Simulation summary

We ran DFT-r2SCAN on rhombohedral Y2Hf2N3 (R-3m, No. 166) (remark: the magnetic order is undecided) and found that its net magnetic moment is 0.07 μB per atom.
When monoclinic ErAgW2O8 (C2/m, No. 12) is calculated with DFT-HSE06 (remark: 4f moments left out), the net magnetic moment is 0.00 μB per atom.
We ran DFT-HSE06 on tetragonal ordered CdTe0.2S0.8 (I-4, No. 82) and found that its net magnetic moment is 0.00 μB per atom.
We ran PBE0 on orthorhombic Ca5Ga6O14 (Cmc2_1, No. 36) and found that its net magnetic moment is 0.00 μB per atom.